DFT results

1. beta-SiC, B incorporated on the C sublattice paired with Al incorporated on the Si sublattice, 3C polytype, charge -1, spin 1/2, about C3v symmetry, nucleus: Al with 3 C at 1.96 Å and 1 B at 2.13 Å, part of the defect, 2.13 Å from the atom with the most spin: HSE06 (remark: the isotropic part lacks core polarization) ²⁷Al isotropic hyperfine coupling constant 76.3 MHz, axial part b of the aluminum-27 hyperfine interaction (A∥ = A_iso + 2b) 29.0 MHz
2. reconstructed, initially unterminated m-HfO2(001) with S substituting for O (8.5 per nm²), recoil ejection of HfS from the surface, outward-normal kick to the whole HfS group incl. shared ligands, 2 Hf-O, 3 Hf-S and 1 S-Hf bonds to the surface, Hf 1.38 Å below the highest atom, 1.06 nm² cell, 0 K, one trajectory, 15.58 eV recoil, departing fragment = kicked atoms plus ligands that stayed on them, minus any that broke away: r2SCAN molecular dynamics sum of the atomic-sphere magnetic moments of the departing fragment at 127.84 fs 0.00 μ_B, sum of the atomic-sphere magnetic moments of the departing fragment at 154.84 fs 0.00 μ_B, sum of the atomic-sphere magnetic moments of the departing fragment at 196.84 fs 0.00 μ_B, sum of the atomic-sphere magnetic moments of the departing fragment at 238.84 fs 0.00 μ_B, sum of the atomic-sphere magnetic moments of the departing fragment at 289.84 fs 0.00 μ_B
3. a-GaZnO (Ga:Zn = 1:5), O atom (neighbours Zn at 1.77 Å (which has 2 O), Zn at 1.91 Å (4 O), Zn at 1.92 Å (4 O); 3.07 Å from the defect) at an O vacancy (charge +2; the missing O was bonded to 1 Ga and 2 Zn; nearest metals Ga at 1.8 Å, Zn at 2.1 Å, Zn at 2.5 Å, Zn at 3.2 Å and Zn at 3.6 Å), spectrum broadened by 1 eV, photon energies calibrated using the experimental ZnO peak: LAK with a full core hole on r2SCAN geometries (remark: such values missed their lab check; a learned potential made the glass) O K-edge absorption threshold (taken at a cross-section of 0.25 Mb) 531.00 eV, E_centroid (O K-edge XAS, 528–548 eV) 538.71 eV, X-ray absorption peak energy Ep (O K edge, 1st of 3 peaks) 532.7 eV, O K-edge NEXAFS peak energy (2nd peak out of 3) 536.9 eV, energy of the 3rd of 3 absorption maxima at the oxygen K edge 545.0 eV
4. (0001) surface of β-Si3N4 bearing 6.0 OH and 6.0 NH per square nanometer, band of the N-H stretch of hydrogen-bonded NH bonded to two Si (one mode per cell) at the reacting site before the step O-H* + Hf(NMe2)4 → O-Hf(NMe2)3* + HNMe2, supercell cross-section 1.5 nm²: rev-vdW-DF2 mean length of the bonds involved in the stretch 1.032 Å
5. added carbon atom in amorphous W64B20N16, averaged over cells, excluding ZPE: RPBE on rescaled r2SCAN geometries (remark: not checked against measurements; a cell of the glass isn't fully settled; the settled glass's own saddles weren't calculated, which makes the barrier unsure; an unconverged hop may be higher; a site's energy may be too low, if the glass itself settled; a most stable site has a host atom moved to another place, and a lower one may have been missed; for H in metallic glasses such barriers are mostly above the measured ones; a learned potential made the glass) diffusion barrier 2.55 eV
6. interstitial H in amorphous In-W-Zn oxide (In:W:Zn = 3:1:2), charge 0, with H bonded to Zn at 1.81 Å, In at 2.29 Å, and 2.32 Å from the nearest O: r2SCAN (remark: a learned potential made the glass) net Bader charge of H -0.13 e
7. oxidation of the Si-Si bond in the silicon cluster model SiH(SiH3)(OH)-SiH3 by aqueous H2O2/HF, microsolvated by 3 additional waters, 1 M etchant with its components preassociated, oxidation in a single step: ωB97M-V/SMD//B3LYP-D4 (remark: this method missed its lab check; the change with temperature is unreliable) ΔG‡(80 °C, largest rise from reactants or any earlier minimum) 108.5 kJ mol⁻¹, log10(k_Eyring/s⁻¹) per bond at 80 °C with 1 mol/L pre-associated etchant -3.2
8. a-InGaO (In:Ga = 1:5), Ga atom (bonded to 5 O; 3.76 Å from the defect) at interstitial H (charge -1; as H on metal; nearest metals Ga at 1.7 Å, Ga at 1.8 Å, Ga at 2.7 Å, Ga at 3.2 Å and Ga at 3.2 Å): r2SCAN (remark: such values missed their lab check; a learned potential made the glass; usually not the lowest form at this charge) nuclear quadrupole coupling constant C_Q of ⁷¹Ga 10.5 MHz, ηQ 0.31
9. GaAs (F-43m), Ga vacancy at the As core of the Frank partial of vacancy type, Burgers vector 1/3⟨111⟩, line along ⟨110⟩, fault plane (111), lowest core structure found, one defect per 16.0 Å of line: r2SCAN (remark: not checked against measurements) ε(+1/-1) − E_VBM in the bulk 0.19 eV, ε(-1/-2) − E_VBM in the bulk 0.30 eV, ε(-2/-3) − E_VBM in the bulk 0.53 eV
10. short-circuited Pt(110)/HfO2(100)/Pt(110) capacitor with a tetragonal (P42/nmc) film, thickness 8 cation planes, lattice fixed to that of the polar phase, pseudocubic notation, in-plane fourfold axis along the long axis of the polar phase, fcc Pt electrodes matched to the film, abrupt single-domain: PBEsol on r2SCAN+rVV10 geometries (remark: not checked against measurements; the electrode is strained by up to 6.2%; the film didn't stay uniform, so its phase and any polarization are only the starting ones; an electrode reconstructed; an electrode reconstructed in the reference capacitor) energy relative to the same capacitor with the film in the polar phase 54 meV per formula unit
11. ZB AlN containing 16.7% gallium and 16.7% lutetium (cation basis), cell and ions relaxed to zero stress, single Al32Ga8Lu8N48 SQS cell: HSE06 on r2SCAN+rVV10 geometries (remark: not checked against measurements) valence band top measured from that of the wurtzite phase, using anion alignment -0.12 eV, lowest unoccupied level relative to that of the wurtzite phase, aligned at the anions -0.32 eV
12. ZrN (Fm-3m), interstitial Fe diffusion: r2SCAN (remark: not checked against measurements) Em (3D) 0.11 eV, highest saddle-point energy along the Fe diffusion path relative to bulk Fe 7.04 eV
13. Al2O3 on Al0.25Ga0.75N(0001), added F atom (bonded to 1 Al at 1.79 Å and 1 Ga at 1.92 Å with an angle of 164°; 0.6 Å into the Al0.25Ga0.75N from the interface at the Ga face (0001) of Al0.25Ga0.75N) at an N vacancy with added F (charge 0; 0.6 Å into the Al0.25Ga0.75N from the interface at the Ga face (0001) of Al0.25Ga0.75N) in a stack: PBEsol ΔSCF on HSE06 geometries (remark: atoms' shifts narrowly missed their lab check; one small model of the interface; the glass has partly ordered) fluorine 1s core-electron binding energy (ref. Al0.25Ga0.75N VBM, single-line experimental calibration) 684.67 eV
14. MgF2(110) slab, reaction Mg(C2H5)* + F* → Mg vacancy + MgF(C2H5)(g) at a top Mg atom (originally bonded to 5 F), 1.58 nm^2 surface supercell: rev-vdW-DF2//r2SCAN+rVV10 (remark: not checked against measurements) energy to desorb the etch product 3.96 eV
15. (110) face of rutile SnO2 without adsorbates, ligand transfer O* + NbCl5 → O-NbCl4* + Cl*, which hands Cl to a top Sn atom (originally bonded to 5 O), 1.29 nm^2 surface supercell: rev-vdW-DF2//r2SCAN+rVV10 (remark: not checked against measurements; sensitive to the slab's thickness) reaction energy referenced to the separated reactants -2.52 eV
16. bare (111)-oriented aluminum surface, Co atom (in C11H10Co2O5; bonded to 4 C, and to 3 Al of the surface) of the adsorbed product of the step CCTBA → CO* + C11H10Co2O5* (CCTBA dissociates at its Co-C bond), surface concentration Γ = 0.91 nm⁻²: r2SCAN ΔSCF on r2SCAN+rVV10 geometries (remark: its lab check passed, but had no case like this; its calibration, in a metal, may not carry over; the product may have lower forms; less sure for a transition metal in a compound) Co 2p3/2 BE (vs. EF, one-point calibration to experiment) 779.73 eV
17. cubic Dy2O3, W at an interstitial site, at the chemical-potential limit giving the lowest formation energy, Δμ(W) = 0 eV (elemental reference): r2SCAN with HSE06 band edges (remark: a lower state may be missing; the guest's 4f shell is frozen; not checked against measurements) E_f(q = +2, EF = E_VBM) -1.09 eV
18. the gas-phase dissociation ScCl3(NMe3) → ScCl3 + NMe3: B2GP-PLYP-D3(BJ)//ωB97X-D3(BJ) (remark: not checked against measurements) bond strength (BDE, 0 K) 1.97 eV
19. RuSi (Pm-3m), Ta in solid solution, element-rich limits at μi = μi(pure element) or where a vacancy formation energy reaches zero, other compounds neglected: PBEsol on r2SCAN geometries (remark: the same calculation in r2SCAN missed its lab check; may not be converged with the cell's size; this route is in doubt) equilibrium Ea for Si-vacancy-assisted diffusion from the ground-state site, Ru-rich 4.14 eV, Si-rich equilibrium activation enthalpy of diffusion via V_Si, with its most stable site as the zero of energy 5.81 eV
20. reaction Al(Me-amd)(CH3)2* → Al(CH3)2* + Me-amd* on Al/Cu-terminated η2-CuAl(001) (axes b < c < a), Me-amd: N,N'-dimethylacetamidinate: harmonic transition-state theory on optB88-vdW//rev-vdW-DF2 (remark: the same calculation in rev-vdW-DF2 missed its lab check on barriers; no saddle was found on the path) log10 of the forward rate constant in s⁻¹ at 200 °C 9.5, log10 of the forward rate constant in s⁻¹ at 300 °C 10.4, log10 of the forward rate constant in s⁻¹ at 400 °C 11.1, common logarithm of the rate constant of the back reaction in s⁻¹ per site, at 300 °C and unit coverages 9.7, log10 of the fraction of gas-phase collisions with the surface that lead to reaction at 300 °C 0.0
21. hexagonal La2O3 (P-3m1), N incorporated on the O sublattice paired with N incorporated on the O sublattice, charge +2, spin 1, on the O site with 6 La at a mean 2.73 Å and the O site with 4 La at a mean 2.39 Å, about Cs symmetry, nucleus: N with 1 N at 1.26 Å and 6 La at 2.69 to 3.08 Å, part of the defect and with the most spin: PBEsol on HSE06 geometries isotropic ¹⁴N hfcc 3.41 MHz, ¹⁴N dipolar HFCC A_dip (A∥ = A_iso + 2A_dip) -9.28 MHz, e²Qq/h (¹⁴N) 0.08 MHz, atomic spin population (Voronoi partitioning) 0.775 electrons
22. an extra F atom in amorphous Ru37Ta37N26, mean over cells, without zero-point energy: r2SCAN (remark: not checked against measurements; for H in metallic glasses such barriers are mostly above the measured ones; a learned potential made the glass) permeation activation energy EP per atom with respect to F2 gas -0.54 eV
23. amorphous As2Se3, one CO molecule, at one cell's lowest site, centred 2.7 Å from the nearest atom of the undisturbed glass, closest contact C to As 2.76 Å, at rest: r2SCAN+rVV10 (remark: a learned potential made the glass) overall charge on the molecule by Bader partitioning -0.10 e, molecular bond distance d_mol 1.143 Å, maximum atomic displacement of the glass 0.67 Å, glass-network distortion energy ΔE_dist 0.10 eV
24. Ru(0001) with no preadsorbed species, band of the rock of CH2 bonded to C and three Ru (2 modes per cell) at the reacting site after the step ZnEt* → Zn* + Et* (earlier: ZnEt2 dissociates at its bond to Et), supercell cross-section 1.0 nm²: rev-vdW-DF2 (remark: such values missed their lab check in r2SCAN+rVV10; the product may have lower forms) harmonic freq. (intensity-weighted avg.) 594 cm-1
25. Al3Ni2 (P-3m1), vacancy-mediated Nb diffusion, replacing nickel, with a nickel-site vacancy as its partner: PBEsol on r2SCAN geometries (remark: the same calculation in r2SCAN missed its lab check; may not be converged with the cell's size; an upper bound) extrinsic diffusion activation energy (fixed vacancy concentration) 0.84 eV
26. outdiffusion of nitrogen at the ScSi(010) surface with Sc termination, lattice axes ordered c < a < b, the least strongly bound of 5.2 N/nm² adsorbed atoms (3 per cell), the others staying on the surface, from its preferred site 2.15 to 4.3 Å below the surface up to its preferred site in the top 2.15 Å: BEEF-vdW + harmonic transition-state theory on rescaled rev-vdW-DF2 geometries and vibrations (remark: not checked against measurements) log10 of the rate coefficient in 1/s at 200 °C 0.1, log10 of the rate coefficient in 1/s at 300 °C 2.3, log10 of the rate coefficient in 1/s at 400 °C 3.9
27. Ge(100)-(2×1) surface made up of H–Ge–Ge–SH dimers with all SH groups on one side of the row, those unreacted Ge-H bonds that were held in place (3 per cell) around the step S-H* + MoO2Cl2 → S-MoO2Cl* + HCl, supercell cross-section 1.3 nm²: finite-field PBEsol (remark: not checked against measurements; the product may have lower forms; each bond is taken as a local mode) total IR int. of their str. modes (after step, out-of-plane E-field) 24 km/mol
28. [Ce(C2H5O7P2)(H2O)6] dissolved in water, dodecahedral, doublet, ligand bound by 2 phosphoryl O, protonated at alcohol O and phosphoryl O; ligand, in any protonation state: 1-hydroxyethane-1,1-diphosphonate: ωB97M-V/SMD//B3LYP-D4 with no outer waters lowest Wiberg bond order from Ce to the ligand's phosphoryl O 0.51, largest Ce–O(phosphoryl) Wiberg bond index of the ligand 0.57, minimum Ce–water Wiberg bond order 0.26, maximum Ce–OH₂ Wiberg bond index 0.28
29. amorphous indium gallium zinc oxide with an atomic ratio of In:Ga:Zn = 10:1:1, O atom (bonded to 3 In and 1 Ga; 3.79 Å from the defect) at two interstitial H from a split H2 (charge 0; as one H on metal and a hydroxyl; the metals nearest to either H are In at 1.9 Å, In at 2.0 Å, In at 2.5 Å, In at 2.6 Å and In at 2.7 Å): LAK on r2SCAN geometries (remark: such values missed their lab check; a learned potential made the glass) electric quadrupole coupling constant C_Q of the O-17 nucleus 2.72 MHz
30. shorted MIM capacitor with a wurtzite AlN(0001) dielectric and Al(111) electrodes, 8 cation planes thick, fcc Al strained to fit the film, abrupt single-domain model, polarized from bottom to top, with one N vacancy in the layer of cation plane 3 from the bottom, one per 58 Å², neutral cell: PBEsol with a finer k-mesh on r2SCAN+rVV10 geometries (remark: not checked against measurements; an electrode reconstructed) uncorrected vacancy formation energy referenced to N2 at 0 K 5.11 eV
31. one Sc-for-Si substitution 4.4 Å deep in tetragonal MoSi2(112) with Si termination: RPBE on rescaled rev-vdW-DF2 geometries (remark: the same calculation in rev-vdW-DF2 missed its lab check on pure metals) formation energy of substitutional Sc on the Si site (referenced to the elemental solids) 0.98 eV
32. VSi2 (P6222), (0001) cleavage, C40 crystal, both fracture surfaces (V+Si)-terminated, layer spacing 2.11 Å at the cleavage plane: r2SCAN dangling-bond density of the as-cut surface 33.7 per nm², longitudinal modulus along the plane normal 468 GPa